Calculated properties

C2H2 adsorbed on the Rh (100) facet by detailed balance with unit sticking on r²SCAN+rVV10//rev-vdW-DF2 (remark: the same calculation in rev-vdW-DF2 missed its lab check on binding energies) -> base-10 logarithm of the desorption rate constant in s⁻¹ at 200 °C -21.6, base-10 logarithm of the desorption rate constant in s⁻¹ at 300 °C -14.9, base-10 logarithm of the desorption rate constant in s⁻¹ at 400 °C -10.2
SiF2(CH3)2 adsorbed on Pt(111) by detailed balance with unit sticking on rev-vdW-DF2 (remark: this method missed its lab check on binding energies) -> base-10 logarithm of the desorption rate constant in s⁻¹ at 200 °C 11.8, base-10 logarithm of the desorption rate constant in s⁻¹ at 300 °C 12.4, base-10 logarithm of the desorption rate constant in s⁻¹ at 400 °C 12.8
SiH3CH3 adsorbed on the (131) surface of C54-phase TiSi2 with mixed Si/Ti termination (lattice parameters a < b < c) by detailed balance with unit sticking on r²SCAN+rVV10//rev-vdW-DF2 (remark: the same calculation in rev-vdW-DF2 missed its lab check on binding energies) -> base-10 logarithm of the desorption rate constant in s⁻¹ at 200 °C 3.5, base-10 logarithm of the desorption rate constant in s⁻¹ at 300 °C 5.7, base-10 logarithm of the desorption rate constant in s⁻¹ at 400 °C 7.3
cyclo[CH2CH2CH2CH2CH2CH2]* on Si/Ti-terminated Ti5Si3(0001) by detailed balance with unit sticking on rev-vdW-DF2 (remark: this method missed its lab check on binding energies; the program warned about an electronic state) -> base-10 logarithm of the desorption rate constant in s⁻¹ at 200 °C 8.3, base-10 logarithm of the desorption rate constant in s⁻¹ at 300 °C 9.5, base-10 logarithm of the desorption rate constant in s⁻¹ at 400 °C 10.3
EtCpH adsorbed on Al-terminated NiAl(100), EtCpH: 1-ethylcyclopentadiene by detailed balance with unit sticking on r²SCAN+rVV10//rev-vdW-DF2 (remark: the same calculation in rev-vdW-DF2 missed its lab check on binding energies) -> base-10 logarithm of the desorption rate constant in s⁻¹ at 200 °C -10.6, base-10 logarithm of the desorption rate constant in s⁻¹ at 300 °C -5.3, base-10 logarithm of the desorption rate constant in s⁻¹ at 400 °C -1.7
SiBr3CH3 adsorbed on the Si-terminated Mo5Si3(110) surface by detailed balance with unit sticking on optB88-vdW//rev-vdW-DF2 (remark: the same calculation in rev-vdW-DF2 missed its lab check on binding energies; an adsorbed state has a lower form, perhaps behind a barrier) -> base-10 logarithm of the desorption rate constant in s⁻¹ at 200 °C 11.0, base-10 logarithm of the desorption rate constant in s⁻¹ at 300 °C 11.9, base-10 logarithm of the desorption rate constant in s⁻¹ at 400 °C 12.6
CH2CCHNH2 on Al/Cu-terminated θ-CuAl2(101) by detailed balance with unit sticking on optB88-vdW//rev-vdW-DF2 (remark: the same calculation in rev-vdW-DF2 missed its lab check on binding energies) -> base-10 logarithm of the desorption rate constant in s⁻¹ at 200 °C -3.5, base-10 logarithm of the desorption rate constant in s⁻¹ at 300 °C 0.4, base-10 logarithm of the desorption rate constant in s⁻¹ at 400 °C 3.2
CH3NHCH2CH2N(CH3)CH3 adsorbed on Al-terminated Ni2Al3(10-11) by detailed balance with unit sticking on rev-vdW-DF2 (remark: this method missed its lab check on binding energies) -> base-10 logarithm of the desorption rate constant in s⁻¹ at 200 °C 0.6, base-10 logarithm of the desorption rate constant in s⁻¹ at 300 °C 3.9, base-10 logarithm of the desorption rate constant in s⁻¹ at 400 °C 6.2
C2H2 adsorbed on the Ir (100) facet by detailed balance with unit sticking on r²SCAN+rVV10//rev-vdW-DF2 (remark: the same calculation in rev-vdW-DF2 missed its lab check on binding energies) -> base-10 logarithm of the desorption rate constant in s⁻¹ at 200 °C -25.2, base-10 logarithm of the desorption rate constant in s⁻¹ at 300 °C -17.8, base-10 logarithm of the desorption rate constant in s⁻¹ at 400 °C -12.7
CH3C(CH2)CH3 adsorbed on Al/Cu-terminated η2-CuAl (001) (b < c < a axis convention) by detailed balance with unit sticking on r²SCAN+rVV10//rev-vdW-DF2 (remark: the same calculation in rev-vdW-DF2 missed its lab check on binding energies) -> base-10 logarithm of the desorption rate constant in s⁻¹ at 200 °C 6.3, base-10 logarithm of the desorption rate constant in s⁻¹ at 300 °C 8.3, base-10 logarithm of the desorption rate constant in s⁻¹ at 400 °C 9.6
SiCl2I2 adsorbed on Si-terminated HfSi(210) (axes b < c < a) by detailed balance with unit sticking on RPBE//rev-vdW-DF2 (remark: the same calculation in rev-vdW-DF2 missed its lab check on binding energies; a pose with a barely broken bond is lower; some starts fell apart, so it may be short-lived) -> base-10 logarithm of the desorption rate constant in s⁻¹ at 200 °C 8.5, base-10 logarithm of the desorption rate constant in s⁻¹ at 300 °C 9.9, base-10 logarithm of the desorption rate constant in s⁻¹ at 400 °C 10.9
Ru(C5H7O2)3 adsorbed on Al/Ru-terminated RuAl(110), acac: acetylacetonate by detailed balance with unit sticking on optB88-vdW//rev-vdW-DF2 (remark: the same calculation in rev-vdW-DF2 missed its lab check on binding energies) -> base-10 logarithm of the desorption rate constant in s⁻¹ at 200 °C -20.4, base-10 logarithm of the desorption rate constant in s⁻¹ at 300 °C -12.9, base-10 logarithm of the desorption rate constant in s⁻¹ at 400 °C -7.7